| crystal | system | functional | remark | result |
|---|---|---|---|---|
| 4H-SiC (P63mc) with In on 6.25% of the Si sites (3.0×10²¹ cm⁻³) | periodic array of neutral dopants, site beside 4 C (hexagonal), at the undoped r2SCAN lattice, site symmetry 3m, no spin-orbit coupling | TASK on r2SCAN geometries | not checked against measurements; another form is close in energy, and other methods may prefer it; its carriers are neither clearly free nor bound | shift due to doping of the lowest-lying minority-spin state of the split conduction band minimum (CBM) -0.029 eV; spectral weight carried by the lowest level split from the bottom of the conduction band, for minority spin 24 %; doping-induced shift of the second-lowest level of the split conduction band edge (minority spin) 0.159 eV; minority-spin spectral weight of the second-lowest level of the split conduction band edge 38 %; shift on doping of the third-lowest level into which the conduction band edge splits (minority spin) 0.482 eV; spectral weight of the third-lowest level into which the conduction band edge splits (minority spin) 22 % |
| heavily bismuth-doped 3C-SiC (F-43m) with 0.926% carbon-site substitution (4.5×10²⁰ cm⁻³) | periodic array of neutral dopants, at the undoped r2SCAN lattice, no spin-orbit coupling | TASK on r2SCAN geometries | not checked against measurements | ΔE of the lowest split CBM level (doped minus undoped) -0.273 eV; spectral weight of the lowest level formed by splitting of the conduction band edge Ec 32 %; energy of the second-lowest split conduction-band-edge level in the doped crystal relative to the undoped edge 0.029 eV; Bloch spectral weight of the next-to-lowest level of the split CB edge 66 % |
| lead-doped SnO2 (space group P42/mnm) with 6.25% of the tin substituted (1.7×10²¹ dopant atoms/cm³) | periodic array of neutral dopants, at the undoped r2SCAN lattice, no spin-orbit coupling | TASK on r2SCAN geometries | not checked against measurements | ΔE of the lowest split CBM level (doped minus undoped) -0.276 eV; spectral weight of the lowest level formed by splitting of the conduction band edge Ec 91 %; energy of the second-lowest split conduction-band-edge level in the doped crystal relative to the undoped edge 1.965 eV; Bloch spectral weight of the next-to-lowest level of the split CB edge 7 % |
| Ge (Fd-3m) with Si on 3.12% of the Ge sites (1.4×10²¹ cm⁻³) | periodic array of neutral dopants, at the undoped r2SCAN lattice, no spin-orbit coupling, conduction band edge taken at L | DFT-r2SCAN | not checked against measurements | ΔE of the lowest split CBM level (doped minus undoped) -0.021 eV; spectral weight of the lowest level formed by splitting of the conduction band edge Ec 75 %; energy of the second-lowest split conduction-band-edge level in the doped crystal relative to the undoped edge 0.091 eV; Bloch spectral weight of the next-to-lowest level of the split CB edge 25 % |
| heavily bismuth-doped 3C-SiC (F-43m) with 1.56% carbon-site substitution (7.6×10²⁰ cm⁻³) | periodic array of neutral dopants, at the undoped r2SCAN lattice, no spin-orbit coupling | DFT-r2SCAN | not checked against measurements | ΔE of the lowest split CBM level (doped minus undoped) -0.378 eV; spectral weight of the lowest level formed by splitting of the conduction band edge Ec 31 %; energy of the second-lowest split conduction-band-edge level in the doped crystal relative to the undoped edge 0.056 eV; Bloch spectral weight of the next-to-lowest level of the split CB edge 65 % |
| Ge-doped InP (F-43m, 6.25% of In sites substituted, 1.2×10²¹ cm⁻³) | periodic array of neutral dopants, at the undoped r2SCAN+rVV10 lattice, no spin-orbit coupling | DFT-r2SCAN | not checked against measurements; its carriers are neither clearly free nor bound; the conduction band edge is ill-defined | dopant-induced energy shift of the lowest level arising from conduction-band-edge splitting in the majority-spin channel -0.315 eV; spectral weight of the lowest majority-spin level of the split conduction band minimum 83 %; 2nd-lowest majority-spin CBM sublevel shift (doped minus undoped) 0.869 eV; spectral weight of the second-lowest level into which the conduction band edge splits (majority spin) 15 % |